Formula, System, Method, Remark, Result
V2AlC/AlGaN2(000-1) contact, -, r2SCAN with HSE06 band edges, this method failed its lab check, electron barrier 1.31 eV; hole barrier 2.87 eV
orthorhombic BaPd(010)/cuprite Cu2O(110), -, r2SCAN+rVV10 with HSE06 band edges, this method failed a lab check: a barrier's change between two metals on one substrate, electron barrier 0.40 eV; hole barrier 1.55 eV
interstitial Cl at the TiC(111)/4H-SiC(000-1) interface, 3.05×10¹⁴/cm², hybrid DFT (HSE06), the cell has a built-in field; a lone dopant may differ; an idealized interface; the same calculation in r2SCAN failed its lab check on Si and Ge, electron barrier 0.76 eV; hole barrier 2.38 eV
"Cr3Si/Si(100) contact, with Mg segregation", -, r2SCAN with HSE06 band edges, this method failed its lab check, electron barrier 0.52 eV; hole barrier 0.60 eV
Fm-3m Ag(111) on I-42d CuAlS2(110), -, r2SCAN+rVV10 with HSE06 band edges, this method failed a lab check: a barrier's change between two metals on one substrate, electron barrier 1.74 eV; hole barrier 1.40 eV
TiAl2/CdZnTe2(001) contact, -, r2SCAN with HSE06 band edges, this method failed its lab check, electron barrier 0.68 eV; hole barrier 0.80 eV
antiperovskite Ti3InN(100)/cubic SrO(100), -, r2SCAN+rVV10 with HSE06 band edges, this method failed a lab check: a barrier's change between two metals on one substrate, electron barrier 0.30 eV; hole barrier 4.48 eV
Ta(111) contact to ML GeS, -, r2SCAN+rVV10 with HSE06 band edges, "the sheet didn't stay whole; this method failed a lab check: a barrier's change between two contacts, against spectra", electron barrier 1.306 eV; hole barrier 1.093 eV
I4/mmm In(101) on P-3m1 SrMg2As2(0001), -, r2SCAN+rVV10 with HSE06 band edges, this method failed a lab check: a barrier's change between two metals on one substrate, electron barrier 0.95 eV; hole barrier 0.91 eV
"Hf5Si3/Si(110) contact, with Ti segregation", -, r2SCAN with HSE06 band edges, this method failed its lab check, electron barrier 0.43 eV; hole barrier 0.68 eV
Ni3Ge on AlGaN2(0001), -, r2SCAN with HSE06 band edges, this method failed its lab check, electron barrier 1.96 eV; hole barrier 2.22 eV
TaNi3 on SiGe(110), -, r2SCAN with HSE06 band edges, this method failed its lab check, electron barrier 0.74 eV; hole barrier 0.30 eV
YS/GaN(10-10) contact, -, r2SCAN with HSE06 band edges, this method failed its lab check, electron barrier 0.62 eV; hole barrier 2.53 eV
Hf2Cu on AlP(001), -, r2SCAN with HSE06 band edges, this method failed its lab check, electron barrier 0.25 eV; hole barrier 2.01 eV
TaN/AlGaAs2(110) contact, -, r2SCAN with HSE06 band edges, this method failed a lab check: a barrier's change between two contacts on one III–V crystal; this method failed a lab check: a barrier's change between two nitrides or other such compounds on Si or Ge, electron barrier 0.51 eV; hole barrier 1.23 eV
RuSb/ZnO(10-10) contact, -, r2SCAN with HSE06 band edges, this method failed its lab check, electron barrier 0.31 eV; hole barrier 2.19 eV
amorphous Ti0.7Mg0.3O1.7 on Ge, -, r2SCAN with hybrid band edges, a learned potential made the glass; this method failed its lab check, electron barrier 1.511 eV; hole barrier 2.858 eV
Cu(001) bonded to monoclinic tungsten trioxide-structured WO3(001), -, r2SCAN+rVV10 with HSE06 band edges, -, electron barrier 0.27 eV
Fm-3m Pd(111) on R-3c Al2O3(0001), -, r2SCAN+rVV10 with HSE06 band edges, this method failed a lab check: a barrier's change between two metals on one substrate, electron barrier 5.30 eV; hole barrier 2.89 eV
ZrSiSe contact to ML MoSe2, -, r2SCAN+rVV10 with HSE06 band edges, "this method failed a lab check: a barrier's change between two contacts, against spectra", electron barrier 1.20 eV; hole barrier 0.605 eV
PdAs2/AlGaN2(0001) contact, -, r2SCAN with HSE06 band edges, this method failed its lab check, electron barrier 0.96 eV; hole barrier 3.23 eV
"GdSi2 on Si(110), with segregated Pt", -, r2SCAN with HSE06 band edges, this method failed its lab check; 4f levels left out, electron barrier 0.75 eV; hole barrier 0.37 eV
ErSb/4H-SiC(000-1) contact, -, r2SCAN with HSE06 band edges, this method failed its lab check; 4f levels left out, electron barrier 2.05 eV; hole barrier 1.08 eV
Ag(100) contact to ML GaSe, -, r2SCAN+rVV10 with HSE06 band edges, "this method failed a lab check: a barrier's change between two contacts, against spectra", electron barrier 0.569 eV; hole barrier 2.419 eV
P-6m2 NbN(10-10) on P63mc AlN(10-10), -, r2SCAN+rVV10 with HSE06 band edges, this method failed a lab check: a barrier's change between two metals on one substrate, electron barrier 3.73 eV; hole barrier 1.91 eV
CoAl(110) bonded to valentinite-structured Sb2O3(100), -, r2SCAN+rVV10 with HSE06 band edges, -, electron barrier 1.23 eV
LaIr2/CdSe(000-1) contact, -, r2SCAN with HSE06 band edges, this method failed its lab check, electron barrier -0.14 eV; hole barrier 1.55 eV
monolayer SnS on Bi(01-12), -, r2SCAN+rVV10 with HSE06 band edges, "this method failed a lab check: a barrier's change between two contacts, against spectra", electron barrier 0.986 eV; hole barrier 1.152 eV
TiN(111)/4H-SiC(0001) interface with P substituted for Si, 3.05×10¹⁴/cm², hybrid DFT (HSE06), the cell has a built-in field; a lone dopant may differ; an idealized interface; the same calculation in r2SCAN failed its lab check on Si and Ge, electron barrier 0.42 eV; hole barrier 2.71 eV
tetragonal PdHg(110)/C-type Lu2O3(110), -, r2SCAN+rVV10 with HSE06 band edges, this method failed a lab check: a barrier's change between two metals on one substrate, electron barrier 2.91 eV; hole barrier 2.80 eV
TiN/CdSe(10-10) contact, -, r2SCAN with HSE06 band edges, this method failed a lab check: a barrier's change between two contacts on one III–V crystal; this method failed a lab check: a barrier's change between two nitrides or other such compounds on Si or Ge, electron barrier -0.11 eV; hole barrier 1.53 eV
Cr3Si/6H-SiC(0001) contact, -, r2SCAN with HSE06 band edges, this method failed its lab check, electron barrier 1.58 eV; hole barrier 1.32 eV